Computed values

When InGaScAl3N6 in Cm is calculated with DFT (PBEsol) (remark: doubtful: the cell and its end members may not have kept one structure), the mixing energy relative to InGaAl4N6 and InGaSc4N6 in the Cm structure is 19.29 meV atom⁻¹.